CdBF5 in C2/c / r²SCAN / calculated minimum direct band gap: 5.27 eV